{"compound": "V_O–2H complex near the interface of m-HfO2(001) on a-SiO2", "system": "1.5 Å into the monoclinic HfO2 from interface 1", "method": "HISS", "remark": "one site in one model; not checked against measurements", "passivation reaction energy (negative if exothermic) exchanging atoms with H2 molecules (Fermi level at mid-gap of monoclinic HfO2) [eV]": -1.80}
{"compound": "dissociation step *Mo(C6H6)(CO)3 → *Mo(CO)3 + *C6H6 on O/Mo(110) with 11.4 O atoms per nm² already on the surface", "system": "1.75 nm² cell", "method": "harmonic transition-state theory on RPBE//rev-vdW-DF2", "remark": "the layer has a lower arrangement that the search missed; the surface itself rearranges; the layer rearranges into a higher form than its reference, and a lower one may exist; only an estimate, as no saddle converged", "log10 of the reaction probability per collision from the gas (300 °C, if the layer doesn't block it)": -40.2}
{"compound": "decomposition of the NH adsorbate to H and N adatoms on mixed Co/Si-terminated CoSi2(110)", "method": "harmonic transition-state theory on optB88-vdW//rev-vdW-DF2", "remark": "the same calculation in rev-vdW-DF2 missed its lab check on barriers", "log10 of the forward rate constant in s⁻¹ (200 °C)": -3.2, "log10 of the forward rate constant in s⁻¹ (300 °C)": -0.4, "log10 of the forward rate constant in s⁻¹ (400 °C)": 1.6, "log10 of the backward rate constant in s⁻¹ (300 °C, per site at unit coverages)": 6.5}
{"compound": "near-interface oxygen vacancy in a-SiO2/a-InGaZnO4, structural model 2", "system": "1.8 Å into the amorphous SiO2 from interface 1, total charge 0, reaction: Si-Si + H2O → Si-OH + H-Si", "method": "r2SCAN+rVV10", "remark": "one path at one site in one model; the bonds that change differ from those named; may include a change elsewhere in the stack; more than one step, with one saddle converged; not checked against measurements", "forward barrier [eV]": 0.38, "reverse barrier [eV]": 2.66}